Calculated properties

Formula, Symmetry, Case, Method, Average outward relaxation of the first-neighbor shell around the defect [Å], Largest host-atom relaxation distance [Å]
TiIr4Zn2Ga, "P4/mmm, no. 123", "Vac_Ti^0, supercell of 32 atoms", DFT (r2SCAN), -0.011, 0.045